Hf(NMe2)4 adsorbed on bare rutile TiO2(110), coverage 0.87 per nm², intact / HSE06-D3//r²SCAN+rVV10 (remark: not checked against measurements; partly dissociated, with a bond stretched by over 18%; the gap nearly closes, so it's sensitive to the cell and method; depends on the slab's thickness; at best metastable, as a reacted form is lower in r2SCAN+rVV10) / adsorption energy (negative if bound): -2.81 eV
atomic H on unsupported 1L MoS₂, coverage 0.72 per nm² / RPBE-D3//r²SCAN+rVV10 (remark: not checked against measurements) / adsorption energy (negative if bound): -0.69 eV / adsorption energy (against half a free H2 molecule): 1.60 eV
SiH3(OH) adsorbed on hydroxylated α-Al2O3(0001), with 15.3 bridging OH per nm², coverage 0.73 per nm², intact / r²SCAN+rVV10 (remark: not checked against measurements) / adsorption energy (negative if bound): -0.84 eV
N₂* on O-precovered Ru(0001), 11.8 O nm⁻², 1.02 nm² cell / optB88-vdW//rev-vdW-DF2 (remark: the same calculation in rev-vdW-DF2 missed its lab check on clean surfaces) / adsorption energy (negative if bound): -0.28 eV / change in adsorption energy from the clean surface (positive if weaker): 0.45 eV
Ti(NMe2)4 adsorbed on Si(111), with one H on each top Si atom, coverage 0.87 per nm², intact / ωB97M-V//r²SCAN+rVV10 (remark: not checked against measurements) / adsorption energy (negative if bound): -0.66 eV
SiBr₄ on an a-HfO₂ surface with an OH density of 6.7 nm⁻², coverage 0.84 per nm², intact / HSE06-D3//r²SCAN+rVV10 (remark: not checked against measurements; one small patch, and a learned potential made the glass; at best metastable, as a reacted form is lower in r2SCAN+rVV10) / adsorption energy (negative if bound): -1.87 eV
freestanding WSe₂ monolayer with adsorbed SiH₃(NiPr₂), coverage 0.66 per nm², intact / HSE06-D3//r²SCAN+rVV10 (remark: not checked against measurements) / adsorption energy (negative if bound): -0.79 eV
1,2,4-triazole adsorbed on bare Cu(111), coverage 1.14 per nm², intact / rev-vdW-DF2 (remark: the same calculation in r2SCAN+rVV10 missed its lab check) / adsorption energy (negative if bound): -0.78 eV
Si-terminated MoSi₂(101̄1) slab (hexagonal bulk structure) with SiCl₃CH₃ adsorbed / optB88-vdW//rev-vdW-DF2 (remark: the same calculation in rev-vdW-DF2 missed its lab check) / adsorption energy (negative if bound): -0.58 eV / formation energy (against CH4(g), SiH4(g), HCl(g) and H2(g)): -3.04 eV
Ru(CO)₄(ads) on RuAl(100) (Al-term., 3.7 C₂H₅/nm² preadsorbed), 1.07 nm² cell / rev-vdW-DF2 (remark: this method missed its lab check on clean surfaces; it may split as it lands) / adsorption energy (negative if bound): -2.33 eV / change in adsorption energy from the clean surface (positive if weaker): 0.74 eV
H₂S adsorbate on a clean GaSb(110) substrate, coverage 0.63 per nm², intact / HSE06-D3//r²SCAN+rVV10 (remark: the same calculation in r2SCAN+rVV10 missed its lab check) / adsorption energy (negative if bound): -0.89 eV
C2H6 adsorbed on fluorinated monoclinic ZrO2(-111), with 18.0 F per nm², coverage 0.75 per nm², intact / r²SCAN+rVV10 (remark: not checked against measurements; the surface is metastable, as it has a lower form) / adsorption energy (negative if bound): -0.27 eV
EtI adsorbed on β-Si3N4(0001) with 6.0 F and 6.0 NH per nm², coverage 0.67 per nm², intact / rev-vdW-DF2//r²SCAN+rVV10 (remark: not checked against measurements) / adsorption energy (negative if bound): -0.39 eV
SiH3F adsorbed on Ru/Si-terminated CsCl-type RuSi(110) / optB88-vdW//rev-vdW-DF2 (remark: the same calculation in rev-vdW-DF2 missed its lab check; some starts fell apart, so it may be short-lived) / adsorption energy (negative if bound): -1.48 eV / formation energy (against HF(g), SiH4(g) and H2(g)): -2.64 eV
CH₂ adsorbed on the clean Si-Co-Si-terminated CoSi₂(111) surface, coverage 0.91 per nm², intact / r²SCAN+rVV10 (remark: not checked against measurements) / adsorption energy (negative if bound): -4.35 eV
TiCl₄ on the bare titanium (0001) surface, coverage 0.84 per nm², intact / r²SCAN+rVV10 (remark: this method missed its lab check; partly dissociated, with a bond stretched by over 18%; may include a change of the slab's magnetic state; the slab's magnetism is unchecked; the slab's magnetism is probably much exaggerated; at best metastable, as a reacted form is lower in r2SCAN+rVV10) / adsorption energy (negative if bound): -5.17 eV